Simulation summary

At the CAM-B3LYP level, BaCuP (P-6m2, hexagonal) shows a calculated Eg (direct) of 4.127 eV.

According to HSE12s, PbCd₂Te₃ (Pmn2₁, orthorhombic) has a calculated Eg (direct) of 1.958 eV.

At the TASK level, Ag₄TiS₄ (I-42m, tetragonal) shows a calculated Eg (direct) of 2.098 eV.

At the HSE06+D3(BJ) level, InGaSTe (P-3m1) (-1.5% biaxial strain in the (0001) plane) shows a calculated Eg (direct) of 0.384 eV, a strain energy of 3.562 meV/atom and a mean biaxial stress (tension positive) of -1.491 GPa.